When an In atom (bonded to 5 O; 3.91 Å from the defect) at an O vacancy holding two H (charge +2; as one H on metal and a hydroxyl; the missing O was bonded to 1 In, 2 Ga and 1 Zn; nearest metals Ga at 1.7 Å, Zn at 2.0 Å, In at 2.2 Å, Ga at 2.9 Å and In at 3.8 Å) in amorphous oxide with a metal composition of In:Ga:Zn = 2:1:1 is calculated with LAK on r²SCAN geometries (remark: such values missed their lab check, which had only other elements; a learned potential made the glass), the ¹¹⁵In nuclear quadrupole coupling constant (C_Q) is -207 MHz.
When free-standing 2H-MoTe2 monolayer with C replacing one Te atom and a neighbouring Te atom missing from the same plane is calculated with r²SCAN+rVV10, the preferred charge state when the Fermi level lies at the middle of the band gap is 0.00 e.
When Cl adatom on Si-precovered (10.1 per nm²), Si-terminated PtSi(011) (axes b < a < c) (slab cell with a surface area of 1.58 nm²) is calculated with r²SCAN+rVV10//rev-vdW-DF2 (remark: the same calculation in rev-vdW-DF2 missed its lab check on clean surfaces), the adsorption energy, with more negative values meaning stronger binding is -3.76 eV and the ΔE_ads relative to the clean surface (positive = weaker adsorption) is 0.25 eV.
We ran DFT (r2SCAN) on an O atom (bonded to 4 In; 3.92 Å from the defect) at an O vacancy with one H 2.8 Å away (charge -1; as H on metal; the missing O was bonded to 4 In; the metals nearest to the vacant site are In at 1.8 Å, In at 2.1 Å, In at 2.1 Å, In at 2.6 Å and In at 3.7 Å) in amorphous In2O3 (a-In2O3) (remark: not checked against measurements; a learned potential made the glass; it may ionize in a larger cell; metals trap two of the electrons, and in HSE06 such forms are almost never as stable as charge +1; without the cell's charged background, about 0.2 eV higher per unit of positive charge; with the core hole its sign may differ) and found that its initial-state ΔBE(O 1s) vs. the O mean in the defect-free film is -0.08 eV and its defect-induced initial-state shift in the O 1s binding energy of the same atom is 0.14 eV.
When the surface reaction H2O* → OH* + H* on the (211) face of rhodium at an initial methylcyclopentadienyl (MeCp) coverage of 1.7 nm⁻² (slab cell with a surface area of 1.78 nm²) is calculated with RPBE//rev-vdW-DF2 (remark: not checked against measurements; the layer rearranges into a lower form than its reference; the layer has a lower arrangement that the search missed), the reaction energy for separately adsorbed reactants and products is -0.72 eV.
When C on Si's site next to C on Si's site in β-Si3N4 (P63/m) (net spin 0 μB at charge 0 and 1 μB at charge -1, in a metastable form at charge 0) is calculated with hybrid DFT (HSE06) (remark: one charge is never the lowest (negative U); the pair isn't bound at some charges; such energies were too low in their lab check), the vertical luminescence energy for conduction-band electron capture, initial defect charge 0 is 1.98 eV, the vertical optical transition energy for electron ionization at q = -1 is 3.75 eV, the vertical emission energy for radiative hole capture at charge state -1 is 2.02 eV and the vertical absorption energy for exciting a valence band electron to the defect at charge 0 is 3.79 eV.
We ran PBEsol ΔSCF on HSE06 geometries on a Zn atom (bonded to 1 H at 1.84 Å and 4 O at 2.01 to 2.18 Å; bonded to the added H; 0.2 Å into the amorphous InGaZn4O7 from the interface) at an O vacancy with added 2 H (charge +2; 1.4 Å into the amorphous InGaZn4O7 from the interface) in a stack of HfO2 on InGaZn4O7 (both amorphous) (remark: atoms' shifts narrowly missed their lab check; one small model of the interface; includes a wider rearrangement of the stack; atoms move off their sites) and found that its ΔEB(Zn 2p) referenced to the average line position inside the a-InGaZn4O7 layer without the defect is 0.06 eV, its initial-state Zn 2p CLS vs. the mean line of the defect-free a-InGaZn4O7 interior is 0.17 eV and its final-state contribution to the Zn 2p core-level shift relative to the mean line inside defect-free amorphous InGaZn4O7 is -0.11 eV.
We ran r²SCAN+rVV10 on CH4 on α-quartz SiO2(10-10) bearing 7.6 vicinal silanols per nm² (molecularly adsorbed at 0.76 per nm²) and found that its net Bader charge of the adsorbate is 0.01 e and its E_vac(after adsorption) − E_vac(before adsorption) is -0.05 eV.
When the reaction O-H* + Ti(NMe2)4 → O-Ti(NMe2)3* + HNMe2 (first ligand exchange) on bixbyite Y2O3(111) with a bridging hydroxyl coverage of 3.1 OH/nm² (in-plane supercell area 1.94 nm²) is calculated with transition-state theory on r²SCAN+rVV10 (remark: this method missed its lab check on barriers; a higher saddle may lie on the way; other bonds change too), the log k (base 10, s⁻¹) referenced to the adsorbed state, T = 100 °C is -1.2, the log k (base 10, s⁻¹) referenced to the adsorbed state, T = 200 °C is 1.8, the log k (base 10, s⁻¹) referenced to the adsorbed state, T = 300 °C is 3.8 and the log k (base 10, s⁻¹) referenced to the adsorbed state, T = 400 °C is 5.2.
When an In atom (with a share of the trapped electrons; neighbours O at 2.08, 2.14 and 2.24 Å; nearest metal Zn at 2.46 Å; 3.08 Å from the defect) at an O vacancy holding one H (charge -1; as H on metal; the missing O was bonded to 3 Zn; nearest metals Zn at 1.7 Å, Zn at 1.7 Å, Zn at 2.8 Å, Zn at 3.1 Å and In at 3.1 Å) in amorphous In-Zn oxide (In:Zn = 1:2) is calculated with LAK on r²SCAN geometries (remark: such values missed their lab check, which had only other elements; a learned potential made the glass; it may ionize in a larger cell; metals trap two of the electrons, and in HSE06 such forms are almost never as stable as charge +1; includes a lasting rearrangement of the glass), the ¹¹⁵In nuclear quadrupole coupling constant (C_Q) is -361 MHz and the EFG asymmetry parameter η is 0.49.
When the gas-phase dissociative ionization e⁻ + ZnCpCl → ZnCl + Cp⁺ + 2 e⁻ is calculated with CCSD(T)//ωB97X-D3(BJ) (remark: not checked against measurements), the thermodynamic threshold (T = 0 K) is 11.63 eV.
We ran DLPNO-CCSD(T)/CBS//B3LYP-D4 plus ωB97M-V/SMD solvation on the attack of aqueous HF on SiH(SiH3)F–H (molecular model of Si) with Si–H bond rupture (plus 3 explicit H2O, etchant conc. 1 M, proceeding associatively) (remark: this method missed its lab check) and found that its Gibbs energy of activation at 25 °C taken as the largest increase from the reactants or any preceding minimum is 66.9 kJ/mol and its log10(k_Eyring/s⁻¹) per bond at 25 °C with 1 mol/L etchant is 1.1.
When an O atom (bonded to 2 In and 2 Zn; 2.99 Å from the defect) at an O vacancy (charge 0; the missing O was bonded to 4 In; nearest metals In at 1.8 Å, In at 1.9 Å, In at 1.9 Å, In at 3.6 Å and In at 3.7 Å) in amorphous oxide with a metal composition of In:Ga:Zn = 5:1:3 is calculated with HSE06 on r²SCAN geometries (remark: such values missed their lab check; a learned potential made the glass), the ¹⁷O quadrupole coupling constant (C_Q) is 2.46 MHz.
We ran r²SCAN+rVV10 on a top Pd atom (originally bonded to 4 Cl) carrying 1 CF3COO (the surface has 1 Cl fewer) on α-phase PdCl2(110) (1.55 nm² slab cell) and found that its atomic charge of Pd from Bader analysis is 0.78 e, its total Bader charge on the ligands is -0.54 e, its displacement of the Pd atom toward the vacuum is 0.56 Å, its shortest Pd–surface bond length is 2.31 Å and its number of bonds anchoring the palladium atom to the surface that remain is 3.
We ran RPBE on interstitial C next to a vacancy of Ni in Ni2Si (Pnma) (vacancy on the 4c Ni site whose nearest neighbor is Si at 2.32 Å) (remark: not checked against measurements) and found that its defect formation energy relative to the lowest-energy C site at the Ni-rich limit where a native defect becomes spontaneous is 1.64 eV, its defect formation energy relative to the lowest-energy C site at the Si-rich limit where a native defect becomes spontaneous is 0.03 eV and its formation energy relative to the most stable C site, at the midpoint of the chemical potential range is 0.38 eV.
We ran rev-vdW-DF2 on an ordered monolayer of the phosphonic acid C6H7O3P (R-PO(OH)2 → RPO3H* + ½ H2, R = phenyl) on bare (100)-oriented ZrN surface (3.82 molecules/nm², 2 per cell) (remark: not checked against measurements) and found that its monolayer formation energy per molecule from the uncoated substrate and the vapor (negative values favorable) is -4.16 eV, its ΔE_rxn per unit area (vs uncoated surface + gas, negative if exothermic) is -15.9 eV/nm² and its work function of the bare surface is 2.73 eV.